Formula	Theory	Remark	Conduction band offset of the second layer with respect to the first layer [eV]
AgSbO3/NaSbO3 heterojunction, pseudomorphic on SrTiO3(001)	a dielectric-dependent hybrid + spin-orbit coupling	this method failed a lab check: barrier for electrons	0.917